Calculations on the junction between Sn$_{0.125}$Si$_{0.875}$ and Ge$_{0.34375}$Si$_{0.65625}$, pseudomorphic on Si(001) with HSE06 + SOC yield a conduction-band edge of Ge0.34375Si0.65625 above that of Sn0.125Si0.875 of 0.142 eV, a valence-band edge of Sn0.125Si0.875 above that of Ge0.34375Si0.65625 of 0.133 eV, a computed bandgap of Sn0.125Si0.875 of 0.600 eV and a computed bandgap of Ge0.34375Si0.65625 of 0.875 eV. With HSE06 + SOC, we obtain for the junction between GaSb and In$_{0.5}$Al$_{0.5}$As$_{0.625}$Sb$_{0.375}$, pseudomorphic on GaSb(001) a conduction-band edge of In$_{0.5}$Al$_{0.5}$As$_{0.625}$Sb$_{0.375}$ above that of GaSb of -0.137 eV, a valence-band edge of GaSb above that of In$_{0.5}$Al$_{0.5}$As$_{0.625}$Sb$_{0.375}$ of 0.502 eV, a computed bandgap of GaSb of 0.589 eV and a computed bandgap of In$_{0.5}$Al$_{0.5}$As$_{0.625}$Sb$_{0.375}$ of 0.954 eV. With HSE06, we obtain for I$\bar{4}$2d CdGeAs$_2$(110) with a P$\bar{4}$m2 InGaAs$_2$(100) [zincblende (110)] overlayer (remark: not checked against measurements) a valence-band edge of InGaAs$_2$ above that of CdGeAs$_2$ of 0.02 eV and a conduction-band edge of InGaAs$_2$ above that of CdGeAs$_2$ of 0.16 eV. Calculations on the a-Lu$_{0.7}$Y$_{0.3}$O$_{1.5}$/GaN heterojunction with r2SCAN with hybrid band edges (remark: a learned potential made the glass) yield a valence band discontinuity (barrier for holes from GaN into Lu$_{0.7}$Y$_{0.3}$O$_{1.5}$) of 1.295 eV.